Simulation summary

crystal	symmetry	system	functional	remark	result
Al2Ge2O7	P21/c	(010) surface, 9.6 Å film	DFT-r2SCAN	-	CBM depth below vacuum 4.47 eV
HfSSe	C2/m	2D sheet, 1L	HSE06+D3(BJ)	-	CBM depth below vacuum 4.95 eV
MgPb3Sn2Se6	P3m1	-	PET-OMAD-S (machine-learned potential)	-	arithmetic mean of the Voigt and Reuss shear moduli 24.48 GPa; aggregate Young's modulus Y (VRH) 63.38 GPa; C11 79.78 GPa; C12 31.36 GPa; C13 41.76 GPa; C33 73.62 GPa
Nb₂CN	Cmc2₁	S_N, 1-in-8 replacement	DFT-r2SCAN	-	substitution energy E_sub 0.88 eV
Mg₁₄CuAl	P-6m2	neutral Cuᵢ, periodic cell with 48 atoms	SG4	doubtful	mean density of states in a window of roughly ±0.4 eV centred on EF 0.353 states/eV per atom
Pd₃Ni₇	C2/m	(1 0 0) facet, 12.7 Å thick film	MEAM (force field)	-	surface energy γ 1.85 J m⁻²
Sr₄Hf₃ZrO₁₂	P-1	-	AK13	-	computed widest band gap in the vicinity of the Fermi level 4.711 eV; computed electronic gap between occupied and empty levels 4.711 eV
Pt2Cu	I4/mmm	-	DFT-HSE06	doubtful: it includes the strain energy of another functional's geometry	heat of formation -0.13 eV/atom
FeGa₂Al₆	-	film with its surfaces parallel to the (10-10) planes, approximately 12 Å thick, indexed in the unit cell of the ordered structure	SOGGA	-	E_vac − EF 4.30 eV
KGaH2	Cmcm	(001) surface, 13.5 Å film	r²SCAN-L	-	computed minimum direct band gap 0.460 eV
Ba4Cu2O4IClBr2	Amm2	-	MACE-MPA-0 (machine-learned potential)	-	K0 22 GPa
Hf₂ZrNi	P4/mmm	Ta_Hf, 1-in-16 replacement	r²SCAN+SOC	-	mean density of states in a window of roughly ±0.4 eV centred on EF 0.926 states/eV per atom
Sr₂Au₄InSi₃	P-4m2	neutral V_Au (site 1 of 3), periodic cell with 30 atoms	DFT-r2SCAN	-	mean radial displacement of the defect's first coordination shell (positive outward) 0.062 Å; largest displacement magnitude among host-lattice atoms 0.216 Å
Ga₅P₃As₂	Cm	-	DFT-r2SCAN	-	heat of formation -0.49 eV/atom
Sc₂IrCoGa₄	Amm2	(0 1 0) facet, 8.1 Å thick film	DFT-PBEsol	-	surface energy γ 1.77 J m⁻²
Nb₂CoSi₂	C2/m	(1 0 0) facet, 8.4 Å thick film	DFT-r2SCAN	-	surface energy γ 2.62 J m⁻²
Cu3Au-type MnPt₃	-	Ga_Mn, 1-in-8 replacement	DFT-PBEsol	-	mean density of states in a window of roughly ±0.4 eV centred on EF 0.775 states/eV per atom; spin polarisation in the vicinity of the Fermi level 31.01 %; total spin magnetic moment of the cell 28.91 μ_B; maximum atom-resolved spin moment 3.668 μ_B
Rb₂Se₅	C2/m	-	WC	-	transverse elastic wave velocity in the polycrystal 1.597 km/s; θD^el 169.6 K
LaScAl₂O₆	P4/mmm	-	MACE-MPA-0 (machine-learned potential)	-	atomic volume 10.4 Å3/atom
Y₃MnAl₃Ge₂	P-62m	(10-10) facet, 6.0 Å thick film	DFT-HSE06	not the ground state; doubtful: it includes the strain energy of another functional's geometry	surface energy γ 1.28 J m⁻²
InSb₂S₄F	-	Ge_Sb (5-fold site) in a sheet, 1-in-8 replacement	DFT-r2SCAN	doubtful	VBM depth below vacuum 5.68 eV
K₂CuVSe₄	Fddd	(1 0 0) facet, 5.5 Å thick film	r²SCAN+rVV10	-	maximum atom-resolved spin moment 1.955 μ_B
Cs₂GeAs₂	Ibam	neutral Ge_As, periodic cell with 30 atoms	DFT-PBEsol	-	total spin magnetic moment of the cell 1 μ_B; maximum atom-resolved spin moment 0.248 μ_B
Fr₂PdH₆	Fm-3m	-	r²SCAN+rVV10+SOC	-	hole effective mass (harmonic mean over directions) 1.424 m_e